the gas-phase abstraction Rh(acac)(cod) + OH → Rh(CH3C(O)CHC(CH2)O)(cod) + H2O (acac: acetylacetonate, cod: 1,5-cyclooctadiene) was studied in PBE0-D3(BJ)//ωB97X-D3(BJ) (remark: the same calculation in ωB97M-V missed its lab check on transition metals' reaction enthalpies), where its heat of reaction ΔH at 298 K equals -98.9 kJ/mol.
Within PW6B95-D3(BJ)//ωB97X-D3(BJ), the gas-phase silylation Ti(N(CH3)2)2Cl2 + SiH4 → Ti(N(CH3)2)2(SiH3)Cl + HCl (remark: not checked against measurements) is found to have a heat of reaction ΔH at 298 K of 176.4 kJ/mol.
Within PW6B95-D3(BJ)//ωB97X-D3(BJ), the metathesis reaction Ga(C2H5)3 + AlH3 → GaH(C2H5)2 + AlH2(C2H5) in the gas phase (remark: not checked against measurements) is found to have a heat of reaction ΔH at 298 K of -10.0 kJ/mol.
the gas-phase reaction CH3NHCN → CH3NCN + H was studied in optB88-vdW//PBE0-D3(BJ) (remark: not checked against measurements), where its ΔH_rxn at 298 K equals 357.0 kJ/mol.
Within ωB97M-V//ωB97X-D3(BJ), the gas-phase oxidative addition Rh(Me-amd)(CO) + H2O → RhH(Me-amd)(OH)(CO) (Me-amd: N,N'-dimethylacetamidinate) (remark: this method missed its lab check on transition metals' reaction enthalpies) is found to have a heat of reaction ΔH at 298 K of -27.8 kJ/mol, a reaction Gibbs free energy (T = 100 °C, p = 1 bar) of 29.1 kJ/mol, a reaction Gibbs free energy (T = 200 °C, p = 1 bar) of 44.4 kJ/mol, a reaction Gibbs free energy (T = 300 °C, p = 1 bar) of 59.5 kJ/mol and a reaction Gibbs free energy (T = 400 °C, p = 1 bar) of 74.3 kJ/mol.
Within CCSD(T)//ωB97X-D3(BJ), the gas-phase reaction CH3CH2SH + Si(OCH3)(OSiH3)3 → Si(OH)(OSiH3)3 + CH3CH2SCH3 (second reactant: a molecular model of a methoxy group; surface modeled: silica) (remark: not checked against measurements) is found to have a heat of reaction ΔH at 298 K of -47.0 kJ/mol.
the gas-phase reaction Al(EtCp)(CH3)2 → Al(CH3)3 + cyclo[C(CH2)CHCHCHCH] was studied in ωB97M-V//PBE0-D3(BJ) in PySCF (remark: not checked against measurements), where its ΔH_rxn at 298 K equals 159.1 kJ/mol.
the gas-phase reaction SeH(iBu) → Se + isobutane was studied in ωB97M-V//PBE0-D3(BJ) (remark: not checked against measurements), where its heat of reaction at 298 K (ΔH, negative if exothermic) equals 147.2 kJ/mol, its reaction free energy at 298 K and 1 bar equals 115 kJ/mol, its reaction free energy at 500 K and 1 bar equals 93 kJ/mol and its reaction free energy at 700 K and 1 bar equals 71 kJ/mol.
Within ωB97M-V//PBE0-D3(BJ), the gas-phase reaction As(OMe)3 → AsH(OMe)2 + HCHO (remark: not checked against measurements) is found to have a heat of reaction at 298 K (ΔH, negative if exothermic) of 129.8 kJ/mol, a reaction free energy at 298 K and 1 bar of 84 kJ/mol, a reaction free energy at 500 K and 1 bar of 51 kJ/mol and a reaction free energy at 700 K and 1 bar of 18 kJ/mol.
Within PW6B95-D3(BJ)//ωB97X-D3(BJ), the protolytic elimination of HCl from BCl3 + NH3 to form BCl2NH2 in the gas phase is found to have a heat of reaction ΔH at 298 K of -53.1 kJ/mol.
Within ωB97M-V//ωB97X-D3(BJ), the metathesis reaction Co(CH2CHCH2)(CO)3 + AlH3 → CoH(CO)3 + AlH2(CH2CHCH2) in the gas phase (remark: not checked against measurements) is found to have a heat of reaction ΔH at 298 K of 41.6 kJ/mol, a reaction Gibbs free energy (T = 100 °C, p = 1 bar) of 24.4 kJ/mol, a reaction Gibbs free energy (T = 200 °C, p = 1 bar) of 19.4 kJ/mol, a reaction Gibbs free energy (T = 300 °C, p = 1 bar) of 14.2 kJ/mol and a reaction Gibbs free energy (T = 400 °C, p = 1 bar) of 9.0 kJ/mol.
Within CCSD(T)//ωB97X-D3(BJ), the metathesis reaction TaF5 + AlCl3 → TaClF4 + AlCl2F in the gas phase (remark: not checked against measurements) is found to have a heat of reaction ΔH at 298 K of 4.8 kJ/mol.
the gas-phase oxidative addition Ir(Me-amd)(CO)2 + HCl → IrH(Me-amd)Cl(CO)2 (Me-amd: N,N'-dimethylacetamidinate) was studied in ωB97M-V//ωB97X-D3(BJ) (remark: this method missed its lab check on transition metals' reaction enthalpies; the path may end in a higher isomer of the product), where its heat of reaction ΔH at 298 K equals -80.1 kJ/mol, its reaction Gibbs free energy (T = 100 °C, p = 1 bar) equals -17.5 kJ/mol, its reaction Gibbs free energy (T = 200 °C, p = 1 bar) equals -1.0 kJ/mol, its reaction Gibbs free energy (T = 300 °C, p = 1 bar) equals 15.3 kJ/mol and its reaction Gibbs free energy (T = 400 °C, p = 1 bar) equals 31.5 kJ/mol.
the gas-phase reaction MoCpMe(CO)3 + SiH4 → MoCpH(CO)3 + SiH3Me was studied in r2SCAN-D4//PBE0-D3(BJ) (remark: not checked against measurements), where its heat of reaction at 298 K (ΔH, negative if exothermic) equals -77.3 kJ/mol.
the gas-phase reaction MoOF4 + SiCl(OSiH3)3 → MoOClF3 + SiF(OSiH3)3 (second reactant: a molecular model of a chloride; surface modeled: silica) was studied in CCSD(T)//ωB97X-D3(BJ) (remark: not checked against measurements), where its heat of reaction ΔH at 298 K equals -39.5 kJ/mol.
Within PBE0-D3(BJ)//ωB97X-D3(BJ), the addition reaction MoO2Br2 + Si2H6 → MoO(SiH3O)(SiH3)Br2 in the gas phase (remark: not checked against measurements) is found to have a heat of reaction ΔH at 298 K of -60.9 kJ/mol.